{"compound": "FeSi", "space_group": "Pm-3m", "method": "AM05", "remark": "doubtful: it includes the strain energy of another functional's geometry", "energy relative to the P213 structure [meV/atom]": -6.70}
{"compound": "NiSi", "space_group": "P63/mmc", "system": "started as NiAs type", "method": "r2SCAN meta-GGA", "remark": "doubtful: it includes the strain energy of another functional's geometry", "energy relative to the P213 structure [meV/atom]": -12.73}
{"compound": "cobalt monosilicide", "space_group": "#225", "method": "rSCAN", "remark": "doubtful: it includes the strain energy of another functional's geometry", "energy relative to the P213 structure [meV/atom]": 754.0}
{"compound": "alpha-cristobalite silica", "method": "SevenNet-l3i5+D3(BJ) (machine-learned potential)", "energy relative to the P213 structure [meV/atom]": -7.50}
{"compound": "chromium monosilicide", "space_group": "#221", "method": "MACE-MPA-0 (machine-learned potential)", "energy relative to the P213 structure [meV/atom]": 230.9}